Q: What does transition-state theory on rev-vdW-DF2//r2SCAN+rVV10 give for the reaction O-H* + HfCl4 → O-HfCl3* + HCl on methylated a-SiO2 representing SiOCH, with surface densities of 2.8 nm⁻² for Si-CH3 and 1.4 nm⁻² for OH (1.45 nm² supercell, gas pressure 10 Pa) (remark: not checked against measurements; one patch of a glass that a learned potential made; the slab may have a lower form)?
A: The Arrhenius desorption energy E_des of the gaseous product, T = 250 °C is 0.18 eV and the log10 k_des (k_des in s⁻¹) for the gaseous product at 250 °C is 12.2.

Q: What does transition-state theory on r2SCAN+rVV10 give for the reaction O-H* + MoOCl4 → O-MoOCl3* + HCl on amorphous Al2O3 with 7.2 OH per nm² (1.11 nm² cell, gas at 10 Pa) (remark: not checked against measurements; one patch of a glass that a learned potential made; other bonds change too; the slab has a lower form)?
A: The Arrhenius desorption energy E_des of the gaseous product, T = 250 °C is 0.44 eV, the log10 of the frequency factor for desorption of the gaseous product in s⁻¹ at 250 °C is 14.5 and the log10 k_des (k_des in s⁻¹) for the gaseous product at 250 °C is 10.2.

Q: What does transition-state theory on ωB97M-V//r2SCAN+rVV10 give for the reaction O-H* + RuCpEt(CO)2 → O-Ru(C5H5)(CO)2* + C2H6 (RuCpEt(CO)2 = dicarbonyl(cyclopentadienyl)(ethyl)ruthenium) on β-Si3N4(0001) with 6.0 OH/nm² and 6.0 NH/nm² (1.50 nm² supercell, gas pressure 10 Pa) (remark: not checked against measurements; the slab has a lower form)?
A: The Arrhenius desorption energy E_des of the gaseous product, T = 250 °C is 0.20 eV and the log10 k_des (k_des in s⁻¹) for the gaseous product at 250 °C is 12.1.

Q: What does transition-state theory on ωB97M-V//r2SCAN+rVV10 give for the reaction OH* + EtOH → OEt* + H2O (EtOH = ethanol) on amorphous TiO2 with 4.1 OH per nm² (1.46 nm² cell, gas at 10 Pa) (remark: not checked against measurements; one patch of a glass that a learned potential made)?
A: The Arrhenius desorption energy E_des of the gaseous product, T = 250 °C is 0.62 eV and the log10 k_des (k_des in s⁻¹) for the gaseous product at 250 °C is 10.1.